Computed values

CsAlAs2S5 (space group P1) / hybrid DFT (HSE06) / computed E_gap: 2.81 eV
Na2PtCuAl4Ge2(001) (space group P4/nmm) / DFT (r2SCAN) / surface formation energy: 0.25 J m-2
Tl2Mg11Cd4Te16 (thallium magnesium cadmium telluride) (space group Cm), (010) surface / DFT (r2SCAN) / surface formation energy: 0.40 J m-2
Ti2RuSi (titanium ruthenium silicide) (space group Fm-3m) / DFT (r2SCAN) / total magnetic moment per atom: 0.00 μ_B/atom
PbCu4Au3O12 (lead copper gold oxide) (space group P2), (101) surface / DFT (r2SCAN) / surface formation energy: 0.91 J m-2
Gd8O11(O2) (space group P2/m) / r2SCAN+rVV10 (remark: the magnetic order is undecided) / maximum local moment m_max: 6.86 Bohr magnetons / saturation magnetization: 0.00 T / energy by which FM order is favored over the best competing order: -4 meV per magnetic atom
GaAl2N3 (gallium aluminum nitride) (space group Cmc21) / a calculation of effective masses (r2SCAN on HSE06's structure, without spin-orbit coupling) / absolute CBM offset between spin channels: 0.00 eV / energy separation to the next conduction band at the CBM: 1.69 eV / minimum splitting between the top two valence bands near the VBM: 0.03 eV / minimum eigenvalue of the hole effective-mass tensor: 0.51 mₑ / m_h* along the heaviest direction: 2.99 mₑ / abs(E_v↑ − E_v↓): 0.00 eV
silver antimony selenide (space group R-3m) / r2SCAN+rVV10 / mass per unit volume: 6.87 g cm⁻³ / decomposition energy ΔE_d (compound minus competing phases): 11 meV atom⁻¹ / crystal binding energy relative to isolated atoms: 3.06 eV atom⁻¹ / DOS at E_F: 0.01 per eV per atom [observed: density = 6.6 g/cm³ (rhombohedral)]